Calculated properties

gas-phase dissociative electron attachment e⁻ + c-C4H7F → C4H6F (SMILES F[C]1CCC1) + H⁻, parent molecule: fluorocyclobutane / ωB97M-V//ωB97X-D3(BJ) (remark: not checked against measurements) / thermodynamic energy threshold E_thr at 0 K 3.45 eV
the gas-phase dissociative ionization e⁻ + W(OH) → W + OH⁺ + 2 e⁻ / PBE0-D3(BJ)//ωB97X-D3(BJ) (remark: not checked against measurements; includes a large, rough spin-orbit shift; a ground state's spin is unsure) / thermodynamic energy threshold E_thr at 0 K 17.03 eV
the gas-phase ion-pair formation e⁻ + SiCl3(NEtMe) → SiCl2(NEtMe)⁺ + Cl⁻ + e⁻ / ωB97M-V//ωB97X-D3(BJ) (remark: not checked against measurements) / thermodynamic energy threshold E_thr at 0 K 7.72 eV
gas-phase ion-pair formation e⁻ + Co(CO)(NO)(NCMe) → Co(CO)(NO)⁻ + MeCN⁺ + e⁻, NCMe: acetonitrile / PBE0-D3(BJ)//ωB97X-D3(BJ) (remark: not checked against measurements) / thermodynamic energy threshold E_thr at 0 K 11.40 eV
gas-phase dissociative ionization e⁻ + ZnMe2(NCMe) → ZnMe2 + MeCN⁺ + 2 e⁻, NCMe: acetonitrile / r²SCAN-D4//ωB97X-D3(BJ) (remark: not checked against measurements) / thermodynamic energy threshold E_thr at 0 K 11.85 eV
reaction Fe(PF3)2(g) + e⁻ → Fe(PF3)⁺(g) + PF3⁻(g) + e⁻ / ωB97M-V//ωB97X-D3(BJ) (remark: not checked against measurements) / thermodynamic energy threshold E_thr at 0 K 7.71 eV
process e⁻ + GeF(NH2)2 → GeF(NH2)⁻ + NH2 (DEA, gas phase) / CCSD(T)//ωB97X-D3(BJ) (remark: not checked against measurements) / thermodynamic energy threshold E_thr at 0 K 1.25 eV
Cl-loss channel forming RuCl(CO)3⁻ in DEA to gaseous RuCl2(CO)3 / B2GP-PLYP-D3(BJ)//ωB97X-D3(BJ) (remark: not checked against measurements) / thermodynamic energy threshold E_thr at 0 K -0.22 eV
the gas-phase dissociative electron attachment e⁻ + c-C5F10 → C5F9⁻ (SMILES F[C]1C(F)(F)C(F)(F)C(F)(F)C1(F)F) + F, parent molecule: decafluorocyclopentane / r²SCAN-D4//ωB97X-D3(BJ) (remark: not checked against measurements) / thermodynamic energy threshold E_thr at 0 K 1.59 eV
gas-phase DEA reaction CFClBr2 + e⁻ → CFClBr + Br⁻ / B2GP-PLYP-D3(BJ)//ωB97X-D3(BJ) (remark: not checked against measurements) / thermodynamic energy threshold E_thr at 0 K -0.79 eV
gas-phase dissociative ionization e⁻ + C6H6 → Ph + H⁺ + 2 e⁻, parent molecule: benzene / CCSD(T)//ωB97X-D3(BJ) / thermodynamic energy threshold E_thr at 0 K 18.40 eV
the gas-phase dissociative electron attachment e⁻ + SnH2Me2 → SnH2Me + CH3⁻ / PBE0-D3(BJ)//ωB97X-D3(BJ) (remark: not checked against measurements) / thermodynamic energy threshold E_thr at 0 K 2.94 eV
the gas-phase dissociative ionization e⁻ + RhCp(PMe3) → RhCp + PMe3⁺ + 2 e⁻ / PBE0-D3(BJ)//ωB97X-D3(BJ) (remark: not checked against measurements; a ground state's spin is unsure) / thermodynamic energy threshold E_thr at 0 K 9.60 eV
gas-phase dissociative electron attachment e⁻ + SeMe(CF3) → SeMe⁻ + CF3 / ωB97M-V//ωB97X-D3(BJ) (remark: not checked against measurements) / thermodynamic energy threshold E_thr at 0 K 1.13 eV
electron ionization of gaseous CdCl with loss of a neutral chlorine atom to leave Cd⁺ + 2e⁻ / B2GP-PLYP-D3(BJ)//ωB97X-D3(BJ) (remark: not checked against measurements) / thermodynamic energy threshold E_thr at 0 K 10.69 eV
gas-phase dissociative ionization e⁻ + WOCl4(PMe3) → WOCl3(PMe3)⁺ + Cl + 2 e⁻ / ωB97M-V//ωB97X-D3(BJ) (remark: not checked against measurements) / thermodynamic energy threshold E_thr at 0 K 9.57 eV
gas-phase dissociative electron attachment e⁻ + (CH2SiH2)2 → C2H7Si2 (SMILES [CH]1[SiH2]C[SiH2]1) + H⁻, parent molecule: 1,3-disilacyclobutane / B2GP-PLYP-D3(BJ)//ωB97X-D3(BJ) (remark: not checked against measurements) / thermodynamic energy threshold E_thr at 0 K 3.60 eV
the gas-phase dissociative electron attachment e⁻ + NCl3 → NCl2 + Cl⁻ / CCSD(T)//ωB97X-D3(BJ) (remark: not checked against measurements) / thermodynamic energy threshold E_thr at 0 K -2.07 eV
EI fragmentation IrCl(CO) + e⁻ → [CO]⁺ + IrCl + 2e⁻ (gas phase) / ωB97M-V//ωB97X-D3(BJ) (remark: not checked against measurements) / thermodynamic energy threshold E_thr at 0 K 16.59 eV
gas-phase dissociative electron attachment e⁻ + PCl2(NEtMe) → PCl(NEtMe) + Cl⁻ / PBE0-D3(BJ)//ωB97X-D3(BJ) (remark: not checked against measurements) / thermodynamic energy threshold E_thr at 0 K -0.04 eV
the gas-phase dissociative electron attachment e⁻ + BMeCl → BCl⁻ + CH3 / r²SCAN-D4//ωB97X-D3(BJ) (remark: not checked against measurements) / thermodynamic energy threshold E_thr at 0 K 2.79 eV
the gas-phase dissociative ionization e⁻ + SF3Br → SF3⁺ + Br + 2 e⁻ / ωB97M-V//ωB97X-D3(BJ) (remark: not checked against measurements) / thermodynamic energy threshold E_thr at 0 K 10.01 eV
gas-phase ion-pair formation e⁻ + B(NHMe)3 → B(NHMe)2⁺ + NHMe⁻ + e⁻ / CCSD(T)//ωB97X-D3(BJ) (remark: not checked against measurements) / thermodynamic energy threshold E_thr at 0 K 10.00 eV
the gas-phase dissociative ionization e⁻ + InCpMe → InCp + CH3⁺ + 2 e⁻ / CCSD(T)//ωB97X-D3(BJ) (remark: not checked against measurements) / thermodynamic energy threshold E_thr at 0 K 9.95 eV
the gas-phase ion-pair formation e⁻ + NEtMe → CH3NCHCH3⁺ + H⁻ + e⁻, parent molecule: ethylmethylaminyl radical / CCSD(T)//ωB97X-D3(BJ) (remark: not checked against measurements) / thermodynamic energy threshold E_thr at 0 K 9.30 eV
the gas-phase ion-pair formation e⁻ + Mo(O)MeCl → MoMeCl⁺ + O⁻ + e⁻ / r²SCAN-D4//ωB97X-D3(BJ) (remark: not checked against measurements) / thermodynamic energy threshold E_thr at 0 K 13.32 eV
gas-phase ion-pair formation e⁻ + HfCl3(OMe) → HfCl2(OMe)⁺ + Cl⁻ + e⁻ / PBE0-D3(BJ)//ωB97X-D3(BJ) (remark: not checked against measurements) / thermodynamic energy threshold E_thr at 0 K 8.83 eV
gas-phase DEA reaction Rh(O)H + e⁻ → RhO + H⁻ / B2GP-PLYP-D3(BJ)//ωB97X-D3(BJ) (remark: not checked against measurements) / thermodynamic energy threshold E_thr at 0 K 1.97 eV
gas-phase ion-pair formation e⁻ + SiMe2(OEt)2 → SiMe2(OEt)⁺ + OEt⁻ + e⁻ / PBE0-D3(BJ)//ωB97X-D3(BJ) (remark: not checked against measurements) / thermodynamic energy threshold E_thr at 0 K 9.33 eV
dissociative electron ionisation of an isolated BF3 molecule giving neutral BF2, F⁺ and 2 outgoing electrons / PBE0-D3(BJ)//ωB97X-D3(BJ) (remark: not checked against measurements) / thermodynamic energy threshold E_thr at 0 K 24.54 eV
gas-phase ion-pair formation e⁻ + Al(OEt)3 → Al(OEt)2⁻ + OEt⁺ (rearranged) + e⁻ / r²SCAN-D4//ωB97X-D3(BJ) (remark: not checked against measurements) / thermodynamic energy threshold E_thr at 0 K 9.65 eV
gas-phase DEA channel Al(OAc)2 + e⁻ → Al(OAc) + OAc⁻ / r²SCAN-D4//ωB97X-D3(BJ) (remark: not checked against measurements) / thermodynamic energy threshold E_thr at 0 K 1.02 eV